DFT-LDA run on Cs2PbCl2At2 [I4/mmm, no. 139] finished: bulk modulus = 19 GPa
DFT (PBEsol) run on YPd2AgGa2 [P-3m1] finished: bulk modulus = 113 GPa